Q: What does HSE06 at r2SCAN's lattice give for the Fe(Ga)-F(N) associate in GaN (charge +2, Cs symmetry)?
A: The bond length F-Fe (at the defect, 72-site cell, one k-point) is 2.103 Å.